First-principles data

According to RPBE//rev-vdW-DF2, the reaction Co(acac)3* → Co(acac)2* + acac* on Si-terminated CoSi2(111) (acac: acetylacetonate) (remark: this method puts whole depositions too far uphill) has a reaction energy for separately adsorbed reactants and products of -0.68 eV. At the RPBE//rev-vdW-DF2 level, the reaction C2H2* → CHC* + H* on Ni-terminated δ-Ni2Si(100) (axes b < a < c) (remark: not checked against measurements) shows a reaction energy for separately adsorbed reactants and products of 0.50 eV. At the ωB97M-V//r2SCAN+rVV10 level, the reaction N-H* + Ru(tmm)(CO)3 → N-Ru(CO)3(tmm·H)* (with one of the surface's NH2 pulled off it and onto the Ru in the product's settled form, so that the unit has no bond to the surface; Ru(tmm)(CO)3 = tricarbonyl(trimethylenemethane)ruthenium) on AlN(0001) slab in which three of every four top aluminum atoms carry NH2 and the fourth carries NH3 (simulation cell cross-section 1.00 nm²) (remark: not checked against measurements; a product has no bond to the surface, and might desorb; other bonds change too; the polar slab has an unscreened field) shows a ΔE_rxn (separated reactants → adsorbed products, surface annealed) of 1.45 eV. According to r2SCAN+rVV10//rev-vdW-DF2, the dissociation of adsorbed Mo(CO)5 into adsorbed Mo(CO)4 and CO on the Si-terminated Mo3Si(110) surface (remark: this method puts whole depositions too far uphill; a bond is so stretched that an adsorbate may be little more than its pieces) has a reaction energy for separately adsorbed reactants and products of -0.93 eV.